Computed values

Q: What does HSE06 give for a film, in (100) orientation, of Al2CaZn2 (slab thickness of about 8 Å) (remark: doubtful)?
A: The work function is 3.93 eV.

Task: estimate the SevenNet-0 (machine-learned potential) result for a neutral vacant O site (Va_O) (2-fold site) in F2IO2Rb (space group Pca21) (supercell size: 24 atoms, reference: pure elements).
Answer: formation energy 1.42 eV

Q: What does PET-MAD-S 1.6 (machine-learned potential) give for C2MoSc (space group P63/mmc)?
A: The elastic constant C44 is 162.6 GPa, the Poisson's ratio (Hill average) is 0.251, the longitudinal speed of sound in a polycrystal is 8.443 km/s, the transverse speed of sound in a polycrystal is 4.871 km/s and the elastic Debye temperature is 722.5 K.

Q: What does LDA give for the (111) surface of Co (space group Fm-3m) (slab thickness = 10.0 Å)?
A: The net magnetic moment is 1.63 μB/atom.

Q: What does GFN1-xTB (tight binding) give for Nb3Mo9S6AsSe17 (space group P31m)?
A: The density of states within about 0.4 eV of the Fermi level is 0.469 states/eV per atom.

Task: estimate the PET-OMAD-S (machine-learned potential) result for a Sb-on-Ge substitution (Sb_Ge) (site 4 of 4) in ordered GeS0.25Se0.75 (space group P21) (1 out of 16) (remark: doubtful: it includes the strain energy of another functional's geometry).
Answer: substitution energy 0.39 eV

Q: What does optB86b-vdW give for InS2Sc (space group P63/mmc)?
A: The calculated widest gap near the Fermi level is 0.480 eV and the calculated gap between filled and empty levels is 0.480 eV.

Task: estimate the HSEsol result for the (100) surface of CuSScSe (space group C2/m) (slab thickness = 12.4 Å).
Answer: ionization energy 5.26 eV

Task: estimate the r2SCAN result for an Al-on-Co substitution (Al_Co) in Co2IrSc4 (space group R-3m) (1 out of 8).
Answer: substitution energy -0.62 eV

Task: estimate the r2SCAN+rVV10 result for a Sn-on-Ga substitution (Sn_Ga) in AlCaGaS4 (space group C2/c) (1 out of 6).
Answer: net spin moment of the cell 1 μB and largest spin moment on one atom 0.184 μB

Q: What does PBE0 give for a neutral S vacancy (site 2 of 8) in BePbZn6S8 (space group Cm) (32-atom cell)?
A: The calculated widest gap near the Fermi level is 2.532 eV and the calculated gap between filled and empty levels is 2.532 eV.

Q: What does r2SCAN give for a Mo-on-vanadium substitution (Mo_V) in NbPV (space group P31m) (1 out of 9)?
A: The substitution energy is 0.57 eV.

Q: What does r2SCAN+rVV10 give for Mo2S6Sn (space group P3m1)?
A: The calculated gap between filled and empty levels is 0.098 eV.

Task: estimate the LAK result for a Pb-on-Cu substitution (Pb_Cu) in CuGe2InO6 (space group R3) (1 out of 4).
Answer: density of states within about 0.4 eV of the Fermi level 0.063 states/eV per atom

Task: estimate the r2SCAN result for the (100) surface of BaFeRhAs2 (space group I-4m2) (7.9 Å film).
Answer: net magnetic moment 0.45 μB/atom

Q: What does HSE06 give for the (11-20) surface of F6RuTl (space group R-3m) (slab thickness = 11.6 Å)?
A: The calculated band gap is 3.03 eV.

Q: What does HSE06 give for a neutral vacant Ge site (Va_Ge) (next to 6 Nb and 3 Pd) in GeNbPd (space group P-62m) (27-atom host supercell)?
A: The density of states within about 0.4 eV of the Fermi level is 0.477 states/eV per atom.

Q: What does HSE06 give for Al2C3InN3Si3 (space group P31m)?
A: The mean electron effective mass is 0.36 m_e.

Task: estimate the HSE06 result for the (100) surface of Fe2MnPt (space group I4/mmm) (slab thickness = 7.2 Å) (remark: not the ground state).
Answer: density of states within about 0.2 eV of the Fermi level 0.317 states/eV per atom, spin polarisation near the Fermi level -31.28 % and largest spin moment on one atom 4.302 μB

Task: estimate the rev-vdW-DF2 result for a neutral H interstitial (H_i) in CdSe2Sn (space group P-1) (supercell size: 24 atoms, reference: pure elements) (remark: doubtful: it includes the strain energy of another functional's geometry).
Answer: formation energy 1.48 eV

Q: What does r2SCAN give for As substituting for W in NiWO4 (space group P2/c) (12.5% As) (remark: not the ground state)?
A: The lattice constant a is 4.551 Å, the lattice constant b is 5.618 Å, the lattice constant c is 4.884 Å, the mean distance from the doped site to its 6 nearest neighbours is 1.870 Å and the change in volume per atom is -1.817 %.

Q: What does r2SCAN+rVV10 give for a Ge-on-Ga substitution (Ge_Ga) (site 4 of 4) in ordered GaSe0.25S0.75 (space group P-6m2) (1 out of 24)?
A: The calculated widest gap near the Fermi level is 0.839 eV and the calculated gap between filled and empty levels is 0.000 eV.

Task: estimate the MACE-MPA-0 (machine-learned potential) result for a neutral B vacancy in Cr2CoB2 (space group P4/mbm) (40-atom cell, from the pure elements).
Answer: formation energy 2.26 eV

Q: What does SCAN+rVV10 give for Cu2InSc2 (space group P4/mbm) (remark: doubtful: it includes the strain energy of another functional's geometry)?
A: The formation energy is -0.50 eV/atom.